monoclinic V10Co (C2/m, #12), (100) facet, 10.4 Å thick layer | r2SCAN | density of states within about 0.2 eV of the Fermi level 1.165 states/eV per atom
RuPdAs (F-43m), (110) surface, 10.1 Å film | HSE06 | density of states within about 0.2 eV of the Fermi level 0.419 states/eV per atom
Au4Cu (I4/m), (100) surface, 6.4 Å film | PBEsol (remark: doubtful) | density of states within about 0.2 eV of the Fermi level 0.349 states/eV per atom
tetragonal ThPt2 (I4/mmm, #139), (001) facet, 21.5 Å thick layer | SOGGA | density of states within about 0.2 eV of the Fermi level 0.327 states/eV per atom
orthorhombic CoSn4 (Ccce, #68), (010) facet, 23.0 Å thick layer | r2SCAN (remark: doubtful: this method may have relaxed the cell to another structure than the given one) | density of states within about 0.2 eV of the Fermi level 0.428 states/eV per atom
tetragonal Ti5Rh4Pt (P4/mmm, #123) | HSEsol | density of states within about 0.2 eV of the Fermi level 0.689 states/eV per atom
tetragonal V5Cr4Zn (P4/mmm, #123), (110) facet, 6.2 Å thick layer | HISS | density of states within about 0.2 eV of the Fermi level 0.524 states/eV per atom
monoclinic NbWMo (C2/m, #12), (110) facet, 7.8 Å thick layer | HSE06 | density of states within about 0.2 eV of the Fermi level 0.622 states/eV per atom
tetragonal Ta5Mo3 (P4/mmm, #123), (110) facet, 9.1 Å thick layer | HSE06 | density of states within about 0.2 eV of the Fermi level 0.573 states/eV per atom
monoclinic WMo3ReS10 (Cm, #8), 2D slab, number of layers: 2 | BEEF-vdW | density of states within about 0.2 eV of the Fermi level 0.372 states/eV per atom
NiCu (C2/m) | PBEsol | density of states within about 0.2 eV of the Fermi level 1.004 states/eV per atom | mean Fermi velocity 2.339 10⁵ m/s | spin polarisation near the Fermi level -29.46 % | largest spin moment on one atom 0.186 μB
trigonal MgLaNi2Ga2 (P-3m1, #164), (11-20) facet, 6.3 Å thick layer | r2SCAN | density of states within about 0.2 eV of the Fermi level 0.775 states/eV per atom
tetragonal Ni5Cu4 (I4/mmm, #139), (001) facet, 5.2 Å thick layer | PBEsol | density of states within about 0.2 eV of the Fermi level 1.346 states/eV per atom | spin polarisation near the Fermi level -67.94 % | largest spin moment on one atom 0.726 μB
FeCo3Pd3 (Imm2) | PBEsol | density of states within about 0.2 eV of the Fermi level 0.835 states/eV per atom | spin polarisation near the Fermi level -67.68 % | largest spin moment on one atom 2.844 μB
tetragonal Fe5WSi4 (P4/mmm, #123), (110) facet, 7.7 Å thick layer | PBEsol | density of states within about 0.2 eV of the Fermi level 0.845 states/eV per atom
hexagonal La2NiCuGe2 (P-6m2, #187), (11-20) facet, 6.2 Å thick layer | LDA | density of states within about 0.2 eV of the Fermi level 0.793 states/eV per atom